Task: estimate the RPBE-D3//r²SCAN+rVV10 result for Si₂Cl₆ on hydroxylated β-Ga₂O₃(010) with 5.8 μ1-OH and 5.8 bridging OH per nm² (coverage 0.73 per nm², reacted: split into Si2Cl5 (on O) and Cl (on Ga), 1 Si-Cl bond opened) (remark: not checked against measurements; other products may be lower).
Answer: energy change on reactive adsorption of the gas-phase molecule (negative if exothermic) -1.48 eV

Q: What does r²SCAN with a full core hole give for an O atom (of a hydroxyl; neighbours In at 2.11 Å (which has 6 O), Zn at 2.13 Å (5 O); H at 1.008 Å; 1.01 Å from the defect) at interstitial H (charge +1; as a hydroxyl; nearest metals In at 2.5 Å, In at 2.6 Å, Zn at 2.6 Å, In at 2.7 Å and Zn at 2.7 Å) in non-crystalline In–Ga–Zn oxide with [In]:[Ga]:[Zn] = 5:1:3 (spectrum broadened by 1 eV, photon energies calibrated using the experimental ZnO peak) (remark: such values missed their lab check; a learned potential made the glass)?
A: The O K-edge absorption threshold (taken at a cross-section of 0.25 Mb) is 532.98 eV, the normalized first moment of the O K-edge XAS spectrum over 528–548 eV is 539.36 eV, the O K-edge XANES peak energy (peak 1 of 4) is 534.5 eV, the energy position of oxygen K-edge XANES peak 2 of 4 is 536.1 eV, the hν at O K-edge XAS peak 3 of 4 is 538.6 eV and the location of the 4th of 4 maxima in the O K-edge absorption cross-section is 540.2 eV.

Q: What does PBEsol on r²SCAN geometries give for germanium interstitial migration in tantalum boride (TaB₂) (P6/mmm, No. 191) (remark: not checked against measurements)?
A: The barrier to migration parallel to the (001) plane is 3.11 eV, the upper bound on the migration barrier for three-dimensional diffusion is 3.71 eV, the dissolution energy of Ge at the rate-limiting saddle point (reference: bulk germanium) is 12.94 eV, the ΔE (true interstitial − most stable form, on a host atom's site) is 3.22 eV and the diffusion barrier between interstitial sites, excluding paths that rest on a host atom's site is 0.47 eV.

Q: What does LAK on r²SCAN geometries give for AlSb (F-43m) with Sn on 6.25% of the Al sites (1.1×10²¹ cm⁻³) (periodic array of neutral dopants, at the undoped r2SCAN+rVV10 lattice, no spin-orbit coupling) (remark: not checked against measurements; its carriers are neither clearly free nor bound)?
A: The ΔEV on doping (host-core aligned) is -0.037 eV, the valence-band-edge spectral weight after doping is 98 %, the Sn share of the VB edge is 2.0 % and the exchange splitting of the valence band maximum (minority minus majority spin) is 0.016 eV.

Task: estimate the harmonic transition-state theory on rev-vdW-DF2 result for the reaction Ti(CH3)2Cp2* → Ti(CH2)(CH3)Cp2* + H* on Si-terminated C54-TiSi2(111) precovered with 13.2 H per nm² (1.82 nm² cell) (remark: this method missed its lab check on clean surfaces' barriers; the surface itself rearranges; the layer rearranges into a lower form than its reference; the layer has a lower arrangement that the search missed; the barrier may be too high, as the path starts above the reactants' lowest state; counts from the reactant's rearranged layer; the top may be too high, as its layer is in a higher form than the reactant's; the search may have missed a lower arrangement of the layer; may include a further rebuilding of the surface; only an estimate, as no saddle converged; may be too fast, as any rise to the separated fragments isn't counted).
Answer: log10(k1/s⁻¹), forward step, T = 200 °C -8.4, log10(k1/s⁻¹), forward step, T = 300 °C -4.8 and log10(k1/s⁻¹), forward step, T = 400 °C -2.2

Q: What does HSE06 on r²SCAN geometries give for an H atom (of a hydroxyl; nearest O at 0.977 and 1.98 Å; its O has Ga at 2.02 Å (which has 5 O), In at 2.14 Å (4 O), In at 2.48 Å (6 O)) at interstitial H (charge -1; as a hydroxyl; nearest metals Ga at 2.5 Å, In at 2.5 Å, In at 2.9 Å, In at 2.9 Å and Ga at 2.9 Å) in amorphous In-Ga oxide (In:Ga = 2:1) (remark: such values missed their lab check, which had only other elements; a learned potential made the glass; metals trap two of the electrons, and in HSE06 such forms are almost never as stable as charge +1; includes a lasting rearrangement of the glass)?
A: The nuclear quadrupole coupling constant C_Q of ²H is 0.258 MHz and the quadrupolar asymmetry parameter ηQ is 0.04.

Q: What does RPBE//rev-vdW-DF2 give for the Mo(acac)3* → Mo(CH₃C(O)CC(CH₃)O)(acac)2* + H* step on molybdenum (110) bearing 24.0 adsorbed B atoms per nm² (1.75 nm² cell, acac: acetylacetonate) (remark: the search may have missed a lower arrangement of the layer)?
A: The TS energy vs. gas-phase reactant is 1.43 eV.

Q: What does r²SCAN on HSE06 geometries give for fluorine substituting for oxygen neighboring silicon substituting for zirconium in monoclinic ZrO₂ (P2₁/c, No. 14) (charge 0, spin 1/2, on the O site with 4 Zr at a mean 2.21 Å, about C1 symmetry, nucleus: Zr with 7 O at 2.05 to 2.28 Å, 3.43 Å from the atom with the most spin) (remark: this charge is never the stable one; the isotropic part lacks core polarization; in a test radical the isotropic part was over 25% off the all-electron value)?
A: The ⁹¹Zr dipolar hyperfine term T (A∥ = a_iso + 2T) is -1.09 MHz.

Task: estimate the LC-ωPBE-D3(BJ)/SMD//B3LYP-D4 result for Si(OH)₃–CH₃ + OH⁻(aq) (Si–C cleavage, low-k SiCOH cluster model) (etchant at 1 mol/L, no additional explicit waters, associative path) (remark: this method missed its lab check; the change with temperature is unreliable; B3LYP-D4 and ωB97M-V disagree, so the saddle may be misplaced; with so few waters the barrier may be far off).
Answer: log₁₀(k_TST/s⁻¹) per bond (80 °C, [etchant] = 1 M) -5.5

Q: What does r²SCAN+rVV10 give for a short-circuited NiAl/PbZr₀.₅Ti₀.₅O₃/NiAl (001) heterostructure with Ni-terminated NiAl and with PbZr₀.₅Ti₀.₅O₃ in the tetragonal P4mm phase (17 cation planes thick, ending in (Zr,Ti)O2, ordered alloy, CsCl-type NiAl strained to fit the film, abrupt single-domain model, at the interface that the polarization points toward) (remark: not checked against measurements)?
A: The density of atomic contacts across the interface between film-side Zr and electrode-side Ni is 12.6 per nm², the shortest Zr(film)–Ni(electrode) distance is 2.68 angstrom, the mean contact distance d(Zr_film–Ni_electrode) is 2.68 angstrom, the density of atomic contacts across the interface between film-side Zr and electrode-side Al is 3.1 per nm², the shortest Zr(film)–Al(electrode) distance is 3.08 angstrom and the mean contact distance d(Zr_film–Al_electrode) is 3.08 angstrom.

Task: estimate the HSE06 ΔSCF result for an O atom (bonded to 2 Si at 1.59 to 1.60 Å with an angle of 138°; 4.8 Å from the defect's centre; 5.1 Å into the amorphous SiO2 from the interface at the Si face (0001) of 4H-SiC) at an O vacancy (charge 0; 2.3 Å into the amorphous SiO2 from the interface at the C face (000-1) of 4H-SiC) in a stack of nitrided SiO₂ on the 4H-SiC{0001} faces (remark: atoms' shifts narrowly missed their lab check; one small model of the interface).
Answer: O 1s core-level shift (CLS) referenced to the same atom in the defect-free cell -0.01 eV

Q: What does r²SCAN+rVV10 give for polar orthorhombic (Pca21) HfO2 with Gd on 6.25% of the cation sites and compensating vacancies on 1.56% of the O sites ((111) film at +1% biaxial strain, one quasi-random Hf30Gd2O63 cell, uniform polarization reversal with oxygen crossing the cation planes, through Pbcm)?
A: The mean anion–cation relative displacement is 0.721 angstrom and the effective charge of an anion over its travel is -2.04 e.

Task: estimate the DFT-r2SCAN result for Cl trapped at a vacancy of Co in CoSi (P213) (Cl next to 5 Si and 2 Co).
Answer: Bader charge on Cl -0.98 e and Cl Bader volume 14.2 Å³

Task: estimate the ωB97M-V/SMD//B3LYP-D4 result for F⁻ attack on a Si(OSiH₃)F₂-OSiH₃ cluster representing SiO₂ with Si–O bond rupture in aqueous medium (with 1 more explicit water and 1 M etchant, adduct-forming associative path) (remark: this method missed its lab check; with so few waters the barrier may be far off).
Answer: gas-phase electronic energy component of the Gibbs free energy of activation at 25 °C 97.9 kJ/mol, implicit-solvent correction to the activation free energy at 25 °C -13.6 kJ/mol, zero-point vibrational energy (ZPVE) contribution to the Gibbs energy of activation at 25 °C -6.3 kJ/mol, thermal correction to ΔH‡ at 25 °C (ZPE not included) -5.8 kJ/mol and activation entropy term −TΔS‡ at 25 °C 13.7 kJ/mol

Task: estimate the r²SCAN+rVV10 result for the reaction Zn-O + HCl → Zn-Cl + H-O of one molecule with one Zn-O bond in ZnSnO₃ with an amorphous structure (product configuration, at one 2.01 Å Zn–O bond chosen for a low transition state, attacked Zn bonded to 4 O, leaving O bonded to 2 Sn and 1 Zn at 98° and 132° to it) (remark: a learned potential made the glass; other bonds change too; the molecule falls apart with no barrier).
Answer: Zn–O distance (attacked atom to leaving atom) 3.38 angstrom, Zn–Cl distance (attacked atom to the molecule's Cl) 2.33 angstrom, interatomic distance between the reacting molecule's Cl and the migrating H 1.90 angstrom and r(leaving O···transferred H) 0.99 angstrom

Q: What does HSE06-D3(BJ)//r²SCAN+rVV10 give for the etch step (*O)3Si(CF3) + HCl(g) → (*O)3SiCl + CHF3(g) (HCl replacing CF3) on α-cristobalite SiO₂(101) slab terminated by 4.9 single Si–OH groups per nm² of surface (periodic slab with a lateral area of 1.63 nm²) (remark: r2SCAN+rVV10 missed its lab check on barriers)?
A: The activation energy from the adsorbed state is 2.79 eV.

Task: estimate the r²SCAN + harmonic transition-state theory result for an As dangling bond (back-bonded to two Ga and one Al) near the Al₂O₃/As-terminated GaAs(001) interface (1.0 Å into the GaAs from interface 2, the lower As-terminated (001) face of GaAs against Al2O3, total charge 0, reaction: As• + NH3 → As-NH2 + H) (remark: one path at one site in one model; the released atom ends up bonded, not free; only H's modes are counted, with one too many at the saddle; no tunnelling; not checked against measurements).
Answer: forward H/D kinetic isotope effect at 125 °C 3.2, forward H/D kinetic isotope effect at 400 °C 1.8, ratio of reverse rate constants for H and D, kr(H)/kr(D), at 125 °C 1.4 and ratio of reverse rate constants for H and D, kr(H)/kr(D), at 400 °C 1.2

Q: What does r²SCAN+rVV10 give for an isolated W adatom on one Pt layer pseudomorphic with Ir(111) (remark: not checked against measurements; the added element's arrangement is assumed)?
A: The minimum activation energy for surface diffusion by hopping is 0.295 eV and the E_exch, barrier for swapping with a top-layer atom is 0.675 eV.

Q: What does rev-vdW-DF2 give for the reaction (CH3)2NNH2* → N(CH3)2* + NH2* on Rh(111) precovered with 1.9 (MeCp) per nm² (simulation cell of 1.57 nm² in the surface plane) (remark: this method missed its lab check on clean surfaces' barriers; any barrier to entering the layer is left out)?
A: The TS energy vs. gas-phase reactant is -0.90 eV.

Task: estimate the HISS result for mercury substituting for aluminum in α-Al₂O₃ (M_tot = 0 μ_B at q = -1, M_tot = 1 μ_B at q = -2) (remark: such values missed their lab check).
Answer: E(q = -1, Req of q = -2) − E(q = -1, Req of q = -1) 1.50 eV, mean number of phonons emitted (Huang–Rhys factor) on relaxing in charge state -1 from the charge -2 geometry 28, effective phonon energy ħΩ in charge state -1, along the -1/-2 configuration coordinate 46 meV, E(q = -2, Req of q = -1) − E(q = -2, Req of q = -2) 1.44 eV, mean number of phonons emitted (Huang–Rhys factor) on relaxing in charge state -2 from the charge -1 geometry 28 and effective phonon energy ħΩ in charge state -2, along the -1/-2 configuration coordinate 43 meV

Task: estimate the ωB97M-V/C-PCM//B3LYP-D4 result for the aqueous cleavage of the Y-O bond of Y(OH)₂(H₂O)-OSi(OH)₃ (a cluster model of a silicate of Y) by acid hydrolysis with H₃O⁺ (reactants plus 3 explicit H2O, etchant conc. 1 M, hydrolysis route) (remark: this method missed its lab check; the metal has fewer neighbors than in many solids, so may react far more easily than its film; the metal may hold too few waters; ωB97M-V's barriers on metals are below measured ones; forms with a further bridge, which can be much lower, were left out).
Answer: ΔG‡(25 °C, largest rise from reactants or any earlier minimum) 54.4 kJ/mol and log₁₀(k_TST/s⁻¹) per bond (25 °C, [etchant] = 1 M) 3.3

Task: estimate the PBE0-D3(BJ)/SMD//B3LYP-D4 result for H₂O₂/HCl-mediated oxidation of the Ge-Ge bond of Ge(GeH₃)₂(OH)-GeH₃ (cluster model for Ge) in water (3 extra explicit H2O, preassociated etchant at 1 mol/L, concerted oxidation) (remark: this method missed its lab check; another saddle is lower in this method; ωB97M-V's barriers for Ge and SiGe are far above those from measured etch rates).
Answer: ΔG‡(25 °C, largest rise from reactants or any earlier minimum) 128.8 kJ/mol and log₁₀(k_TST/s⁻¹) per bond (25 °C, [preassociated etchant] = 1 M) -9.8

Task: estimate the r²SCAN on HSE06 geometries result for fluorine substituting for oxygen neighboring zirconium substituting for hafnium in polar orthorhombic HfO₂ (Pca2₁, No. 29) (charge 0, spin 1/2, on the O site with 3 Hf at a mean 2.10 Å, about C1 symmetry, nucleus: O with 2 Hf at 2.01 to 2.09 Å and 1 Zr at 2.20 Å, 2.2 Å from the atom with the most spin) (remark: the electron may be partly the host's own).
Answer: ¹⁷O CQ 1.70 MHz and site spin magnetisation (Voronoi-cell integration) 0.057 electrons

Task: estimate the result of a mean-field microkinetic model on rev-vdW-DF2 (worse than guessing on published processes) for Pt thermal ALD on Pt(111) with Pt(CH₂CHCH₂)₂ as the precursor and (CH₃)₂NNH₂ as the co-reactant (doses: 10 Pa for 2 s then 100 Pa for 10 s, with 5 s purges) (remark: this model missed its lab check; the precursor already loosens a ligand as it lands; the model has no sink for the precursor's carbon, so any that stays limits growth; unlimited, CVD-like growth from an endless supply of gas, with solid C favoured).
Answer: net Pt loading per cycle at T = 100 °C 1.2 atoms/nm² and net Pt loading per cycle at T = 400 °C 20 atoms/nm²

Q: What does DFT-r2SCAN give for BeO (P63mc) (wurtzite structure, in shear on (0001) along [2-1-10], other stresses relaxed) (remark: this method missed its lab check)?
A: The ideal shear strength τ_max (first peak of true stress vs. strain) is 27.8 GPa and the ideal-strength-to-shear-modulus ratio is 0.190.

Task: estimate the r²SCAN on HSE06 geometries result for hafnium substituting for aluminum neighboring oxygen substituting for nitrogen in aluminum nitride (AlN) (charge +1, spin 1/2, about C1 symmetry, nucleus: Al with 3 N at 1.89 to 1.90 Å and 1 O at 2.02 Å, 2.97 Å from the atom with the most spin) (remark: the isotropic part lacks core polarization).
Answer: isotropic hyperfine parameter a for ²⁷Al 90.9 MHz and ²⁷Al anisotropic hyperfine constant b (A∥ = a + 2b) 14.1 MHz

Task: estimate the HSE06 on r²SCAN geometries result for AlAs (F-43m) with Ge on 3.12% of the Al sites (6.8×10²⁰ cm⁻³) (periodic array of neutral dopants, at the undoped r2SCAN lattice, no spin-orbit coupling) (remark: not checked against measurements).
Answer: computed band centre of the majority-spin Ge s impurity band in the band gap above the VBM 1.78 eV, computed bottom of the majority-spin Ge s level in the gap above the valence band edge 1.78 eV, computed highest energy of the majority-spin Ge s-like gap state above the top of the valence band 1.78 eV, filling of the majority-spin Ge s level in the gap 100 % and Ge site projection of the spin-majority Ge s-derived gap state 31 %

Q: What does DFT-r2SCAN give for boron substituting for gallium neighboring a fluorine interstitial in gallium nitride (GaN) (charge 0, C1 but nearly Cs symmetry, local vibrational mode: the 5th highest of 7, in a phonon gap)?
A: The KE(N)/KE(mode) for N at 1.62 Å from defect B (higher ratio of 2 such atoms) is 0.32, the fraction of the mode's kinetic energy on an N atom 1.62 Å from the defect's B (smaller fraction of 2 such atoms) is 0.30, the fraction of the mode's kinetic energy localized on the defect's B atom is 0.18 and the mode kinetic energy fraction on N at 1.63 Å from the defect's B is 0.03.

Task: estimate the RPBE//rev-vdW-DF2 result for the WOCl₄* → WCl₄* + O* step on Si-terminated t-WSi₂(112) at a CH₃ precoverage of 4.8 nm⁻² (simulation cell of 1.24 nm² in the surface plane) (remark: the clean surface was searched harder than the layer; it binds differently on the clean surface).
Answer: difference in gas-referenced transition-state energy between the covered and clean surfaces (covered − clean) 1.90 eV

Q: What does rev-vdW-DF2 give for the reaction Ni(iPr-amd)2(g) + Al(CH3CH(CH2)CH3)3(g) → NiAl(s) + HiPr-amd(g) + 2 CH3C(CH2)CH3(g) + CH3CHCH2(g) + 2 CH3CCH(g) + CH3CN(g) + HCN(g) + 9/2 H2(g) (HiPr-amd: N,N'-diisopropylacetamidine, iPr-amd: N,N'-diisopropylacetamidinate) (remark: this method missed its lab check, putting depositions too far uphill)?
A: The ΔE_rxn (electronic) is 8.29 eV, the Gibbs reaction energy at 200 °C, all gases at 1 bar each is -0.91 eV, the Gibbs reaction energy at 300 °C, all gases at 1 bar each is -2.52 eV and the Gibbs reaction energy at 400 °C, all gases at 1 bar each is -4.13 eV.

Task: estimate the DD-PBE0 result for a-In-Ga-Zn-O (In:Ga:Zn = 1:1:2) containing an F_i defect (site where it relaxes to a fluoride ion in the -1 charge state, F coordinated to Ga (1.91 Å) and In (2.22 Å), Fermi level at the CBM, relative to ½F₂) (remark: a learned potential made the glass; not checked against measurements; one site in one model; includes a lasting rearrangement of the glass).
Answer: E_f (q = -1) -3.68 eV

Task: estimate the HSE06+D3(BJ)//r²SCAN+rVV10 result for a 4-atom W cluster on clean beta-phase Si₃N₄(0001) (lowest-energy structure found, unreacted with the surface) (remark: the same calculation in r2SCAN+rVV10 missed its lab check; the intact adatom is only metastable; the surface is metastable, as it has a lower form).
Answer: Eb/n relative to isolated adatoms (positive = attractive) -0.26 eV